First-principles data

We ran LDA on Se2 Te2 Ti1 W1 (P3m1) and found that its volume is 22.1 Å³ per atom. When MnS (manganese sulfide) (P63/mmc) (under uniaxial strain of -2.4% in the [0001] direction) is calculated with PBE, the lattice constant a is 3.564 Å, the lattice constant c is 5.788 Å, the density is 4.538 g/cm³, the mean distance to the nearest neighbour is 2.516 Å, the shortest distance from Mn to its first shell of neighbours is 2.516 Å and the longest distance from Mn to its first shell of neighbours is 2.516 Å. In experiments on unstrained MnS (α, cubic, Fm-3m), the density is 4 g/cm³ (298 K). When Ga1 O3 Sc1 (Pnma) (under uniaxial strain of +1.5% in the [001] direction) is calculated with r²SCAN, the calculated smallest direct gap is 4.669 eV. When Ba2AlTaO6 (Fm-3m) is calculated with PBEsol, the mean electron mass is 0.84 electron masses. We ran LDA on rock-salt ZrC (Fm-3m) (+4.5% uniaxial strain along [001]) and found that its lowest optical phonon at the zone centre (negative if imaginary) is 321.6 cm⁻¹. We ran PBE on Pb2ScNbO6 (Pmm2) (remark: doubtful: it includes the strain energy of another functional's geometry) and found that its energy of formation is -2.27 eV per atom. When SnPb4Se5 (I-4m2) is calculated with PET-OMAD-S (machine-learned potential), the volume is 31.8 Å³ per atom. We ran LDA on 3C-silicon carbide (under uniaxial strain of +1.2% in the [001] direction) and found that its density is 3.266 g/cm³, its mean distance to the nearest neighbour is 1.878 Å, its shortest distance from Si to its first shell of neighbours is 1.878 Å, its longest distance from Si to its first shell of neighbours is 1.878 Å and its mean transverse strain is -0.304 %. When unstrained SiC (β, F-43m) is measured, the density is 3.2 g/cm³ (powder). When Ca2 O6 Ta1 Ti1 (P4/mmm) is calculated with PBEsol, the density is 5.566 g/cm³, the mean distance to the nearest neighbour is 2.087 Å, the lattice constant a is 3.920 Å, the lattice constant c is 7.861 Å and the mean distance from the Ca site to its 12 nearest neighbours is 2.782 Å. When In (I4/mmm) is calculated with PBEsol, the elastic constant C44 is 11.97 GPa. In the lab, it shows a C44 of 6.52 GPa (tetragonal, single crystal). When Mo1 Nb1 S8 W2 (P3m1) (+1.6% equibiaxial strain in (0001)) is calculated with PBE+D3(BJ) (remark: doubtful), the density of states within about 0.4 eV of the Fermi level is 0.189 states/eV per atom. We ran r2SCAN+D3(BJ) on ScAlN2 (Cm) and found that its energy of formation is -1.78 eV per atom.